DFT results

Within HSE06 hybrid DFT, Al on Si's site next to F on C's site in 4H-SiC (P63mc) (4H polytype, charge +1, spin 1/2, on the hexagonal site of Si and the quasi-cubic site of C, about Cs symmetry, nucleus: Si with 4 C at 1.84 to 1.90 Å, 3.15 Å from the atom with the most spin) (remark: this charge is never the stable one; the isotropic part lacks core polarization) is found to have a weakest principal silicon-29 hyperfine coupling of -92.6 MHz, a ²⁹Si A-tensor principal component of second-largest magnitude of -93.0 MHz and a ²⁹Si A-tensor eigenvalue of greatest magnitude of -97.6 MHz.